| Compound | Symmetry | System | Theory | Seebeck coefficient without doping at 900 K [μV/K] |
|---|---|---|---|---|
| orthorhombic CaSrGe | Pnma | temperature: 900 | a constant relaxation time in r²SCAN with spin-orbit coupling | -310 |
| cubic dicalcium germanide (Ca2Ge) | Fm-3m | temperature: 900 | a constant relaxation time in r²SCAN with spin-orbit coupling | -418 |